{"compound": "Co diffusion within the Σ5 symmetric tilt grain boundary with (310) boundary plane and [001] tilt axis in fcc Cu", "method": "DFT-PBEsol", "remark": "the same calculation in r2SCAN missed its lab check", "excess energy of Co on a substitutional site over the most favorable Co configuration there [eV]": 0.00, "ΔE(Co_Cu–V_Cu) vs. the lowest-energy Co configuration there [eV]": 0.74, "energy of the Co interstitial/interstitialcy relative to the lowest-energy Co configuration there [eV]": 0.31}